Calculated properties

According to MACE-MPA-0 (machine-learned potential), intermetallic Zr3NbZn2 (space group P4/mmm, no. 123) has a lowest optical phonon frequency at Γ (imaginary shown as negative) of 72.48 cm⁻¹.